First-principles data

[DD-RSH-CAM] ScAl7N8 in Cm, Cr on Sc's site, an ordered alloy (remark: less sure for a partly filled d or f shell; a charge may not be stable; this method missed its lab check): (+/2+) thermodynamic transition level above the valence band edge = 0.18 eV, (+/2+) thermodynamic transition level below the conduction band edge = 5.83 eV
[LAK on r2SCAN geometries] a-In–Ga–Zn–O with cation ratio In:Ga:Zn = 3:1:1, O atom (neighbours Ga at 1.88 Å (which has 4 O), Zn at 2.17 Å (4 O), In at 2.20 Å (6 O), In at 2.23 Å (5 O); 2.69 Å from the defect) at an O vacancy (charge +2; the missing O was bonded to 3 In and 1 Ga; nearest metals Ga at 2.1 Å, In at 2.5 Å, In at 2.5 Å, In at 2.7 Å and In at 3.3 Å) (remark: such values missed their lab check; a learned potential made the glass): electric quadrupole coupling constant C_Q of the O-17 nucleus = -2.68 MHz, quadrupole asymmetry parameter η = 0.57
[LAK on r2SCAN geometries] amorphous InGaZnO4, Ga atom (bonded to 4 O; 3.95 Å from the defect) at an O vacancy (charge 0; the missing O was bonded to 2 In, 1 Ga and 1 Zn; nearest metals Ga at 1.4 Å, In at 2.0 Å, Zn at 2.5 Å, In at 2.7 Å and Zn at 3.2 Å) (remark: such values missed their lab check; a learned potential made the glass): ⁷¹Ga NMR quadrupolar coupling parameter C_Q = 9.8 MHz
[PBEsol + Boltzmann transport with a constant mean free path] Zr4Al3 in P6/mmm, r2SCAN structure (remark: the same calculation in r2SCAN missed its lab check; may not be converged): ordinary low-field Hall coefficient R_H for B ∥ a at 295 K (negative for electrons) = 1.81 ×10⁻¹⁰ m³/C, low-field ordinary R_H (295 K, H ∥ c) = 7.06 ×10⁻¹⁰ m³/C, orientation-averaged normal Hall coefficient at 295 K (low field, negative for n-type conduction) = 3.56 ×10⁻¹⁰ m³/C